Formula & Symmetry & Method & D$_{calc}$ [g/cm^3] & Signed distance to the hull of all other phases (positive above) [meV per atom] & Atomisation energy per atom [eV per atom] & N(E$_F$) [per eV per atom] \\
\hline
AsRh$_{15}$Y$_{16}$ & Fm-3m & r2SCAN & 7.84 & 53 & 5.58 & 0.41 \\